According to a calculation of effective masses (r2SCAN on HSE06's structure, without spin-orbit coupling), Rb2AgPdCl5 (space group P4/mmm, no. 123) has a mean hole mass of 0.73 mₑ, a density-of-states mass of the electrons of 0.51 mₑ, an electron mass in the lightest direction of 0.51 mₑ, an electron mass in the heaviest direction of 0.55 mₑ, an electrons' distance to the next band at their edge of 4.04 eV and a density-of-states mass of the holes of 1.47 mₑ. At the a calculation of effective masses (r2SCAN on HSE06's structure, without spin-orbit coupling) level, ordered Ag2Se0.5S0.5 (space group Amm2, no. 38) shows a mean hole mass of 0.55 mₑ, a density-of-states mass of the electrons of 0.59 mₑ, an electron mass in the lightest direction of 0.32 mₑ, an electron mass in the heaviest direction of 0.60 mₑ, an electrons' distance to the next band at their edge of 0.61 eV and a density-of-states mass of the holes of 0.74 mₑ.